Simulation summary

With one-shot HSE06 on r2SCAN+rVV10 orbitals and geometries, we obtain for a slab model of the orthorhombic Pca21 Hf0.5Zr0.5O2 (111) surface (free-standing, 2 cation layers) (polar axis c, Hf and Zr in alternate planes, with 1 × (F⁻ added on the positive face and O replaced by F on the negative face) per 45 Å² cell) (remark: this method missed its lab check; the k-mesh can miss a band edge) a bulk-referenced ionization potential of the positively polarized surface of 8.55 eV and an ionization energy (IE) from the bulk VBM at the face with negative polarization charge of 8.01 eV. Calculations on a substrate-free ZrO2 film 6 cation layers thick, cut parallel to the (100) plane of the monoclinic P21/c crystal (at +3% biaxial strain, bare) with HSE06 on r2SCAN+rVV10 geometries (remark: not checked against measurements; the k-mesh can miss a band edge) yield a VBM depth below the mean vacuum level of the two faces of 8.30 eV, an electron affinity E_vac − E_C (avg. of both sides) of 3.39 eV and a calculated band gap E_g (counting any surface states) of 4.91 eV. With HSE06 on r2SCAN+rVV10 geometries, we obtain for a free-standing (100) slab of antipolar orthorhombic (Pbca) HfO2 with 6 cation layers (indexed on a 10.0 × 5.2 × 5.0 Å cell, with 1 × (O replaced by NH) on each face per 26 Å² cell) (remark: not checked against measurements; sensitive to the arrangement of H; the k-mesh can miss a band edge) a VBM depth below the mean vacuum level of the two faces of 6.32 eV, an electron affinity E_vac − E_C (avg. of both sides) of 2.09 eV and a calculated band gap E_g (counting any surface states) of 4.22 eV.